{"formula": "amorphous SiO2 with 4.1 OH per nm²", "case": "reaction [C4H11O2Si]* + Ru(tmm)(CO)3 → [C4H11O2Si]Ru(tmm)(CO)2* + CO (Ru(tmm)(CO)3 = tricarbonyl(trimethylenemethane)ruthenium) at a full inhibitor layer of butyltrihydroxysilane (bound by Si(nBu)(OH)3 + H* → SiC4H11O2* + H2O; 2.8 per nm²), less one molecule per cell,, 1.45 nm² cell, gas at 10 Pa", "xc": "transition-state theory on optB88-vdW//r2SCAN+rVV10", "remark": "not checked against measurements; from a constrained structure, not a true saddle; one patch of a glass that a learned potential made; the slab has a lower form; with estimated vibrations", "base-10 logarithm of the unimolecular rate constant from the adsorbed state in s⁻¹ at 250 °C": -4.8}
{"formula": "amorphous Si3N4 surface with 4.3 NH2 nm⁻² and 4.3 NH nm⁻²", "case": "reaction N-H* + Ru(PhEt)(Et-chd) → N-Ru(Et-chd)(PhEt·H)* (Ru(PhEt)(Et-chd) = (1-ethyl-1,4-cyclohexadiene)(ethylbenzene)ruthenium) at a full inhibitor layer of butanal (bound by butanal → C4H8O*; 0.9 per nm²), lateral cell area 1.16 nm², under 10 Pa of gas", "xc": "transition-state theory on optB88-vdW//r2SCAN+rVV10", "remark": "not checked against measurements; an unconfirmed saddle; its edge-sharing tetrahedra may be unusually reactive; one patch of a glass that a learned potential made; the slab has a lower form; with estimated vibrations", "base-10 logarithm of the unimolecular rate constant from the adsorbed state in s⁻¹ at 250 °C": -5.7}
{"formula": "amorphous Al2O3 with 7.2×10¹⁴ OH/cm²", "case": "reaction O-[C3H9Si]* + Mo(NMe2)4 → O-Mo(NMe2)3* + [C3H9Si]NMe2 (Mo(NMe2)4 = tetrakis(dimethylamido)molybdenum) at a full inhibitor layer of (dimethylamino)trimethylsilane (bound by SiMe3(NMe2) + H* → SiC3H9* + C2H7N; 2.7 per nm²), less one molecule per cell,, lateral cell area 1.11 nm², under 10 Pa of gas", "xc": "transition-state theory on optB88-vdW//r2SCAN+rVV10", "remark": "not checked against measurements; an unconfirmed saddle; one patch of a glass that a learned potential made; the slab has a lower form; with estimated vibrations", "base-10 logarithm of the unimolecular rate constant from the adsorbed state in s⁻¹ at 250 °C": -9.1}
{"formula": "amorphous HfO2 with 6.7 OH per nm²", "case": "reaction O-H* + HfCl4 → O-HfCl3* + HCl at a full inhibitor layer of hexanethiol (bound by HexSH + OH* → C6H13S* + H2O; 4.2 per nm²), 1.19 nm² cell, gas at 10 Pa", "xc": "transition-state theory on HSE06-D3(BJ)//r2SCAN+rVV10", "remark": "not checked against measurements; from a constrained structure, not a true saddle; one patch of a glass that a learned potential made; the true top may be higher; with estimated vibrations", "base-10 logarithm of the unimolecular rate constant from the adsorbed state in s⁻¹ at 250 °C": 1.6}
{"formula": "bare W(110)", "case": "reaction [C2H5O]* + Mo(NtBu)2(NMe2)2 → NMe2* + [C2H5O]Mo(NtBu)2(NMe2) (Mo(NtBu)2(NMe2)2 = bis(tert-butylimido)bis(dimethylamido)molybdenum) at a full inhibitor layer of ethanol (bound by EtOH → C2H5O* + ½ H2; 6.7 per nm²), less one molecule per cell,, 1.48 nm² cell, gas at 10 Pa", "xc": "transition-state theory on rev-vdW-DF2//r2SCAN+rVV10", "remark": "not checked against measurements; a higher saddle may lie on the way; an inhibitor lifts off the surface, over an unknown barrier; an unconfirmed saddle; the reference layer relaxed to a lower form; with estimated vibrations", "base-10 logarithm of the unimolecular rate constant from the adsorbed state in s⁻¹ at 250 °C": -21.8}
{"formula": "bare Ru(0001)", "case": "reaction HfCp(NMe2)3 → C11H22HfN3* + H* (by C-H scission; HfCp(NMe2)3 = (cyclopentadienyl)tris(dimethylamido)hafnium) at a full inhibitor layer of ethanol (bound by EtOH → C2H5O* + ½ H2; 5.7 per nm²), less one molecule per cell,, 1.57 nm² cell, gas at 10 Pa", "xc": "transition-state theory on rev-vdW-DF2//r2SCAN+rVV10", "remark": "not checked against measurements; an unconfirmed saddle; the inhibitors move aside, over an unknown barrier; with estimated vibrations", "base-10 logarithm of the unimolecular rate constant from the adsorbed state in s⁻¹ at 250 °C": -1.1}